Calculations on Mg2Mn2Ti in I4/mmm with DFT (PBEsol) (remark: doubtful) yield a density of states within about 0.2 eV of the Fermi level of 0.715 states/eV per atom, a spin polarisation near the Fermi level of -45.88 %, a shear modulus (Hill average) of 54.05 GPa, a Young's modulus (Hill average) of 130.6 GPa, an elastic constant C11 of 156.2 GPa and an elastic constant C12 of 44.30 GPa. With DFT (PBEsol), we obtain for Na₂YBiTe₃Se in Pm, #6 a static dielectric constant of 22.2. Calculations on titanium monotelluride (TiTe) in I4₁md, #109 with rev-vdW-DF2 (remark: without LO-TO splitting) yield a highest zone-center phonon frequency of 252 cm-1. With HSE06 hybrid DFT, we obtain for K₂TeBr₄I₂ in I4/m, #87 (lattice parameters set to Rb₂TeBr₄I₂ values) a calculated smallest direct gap of 2.887 eV.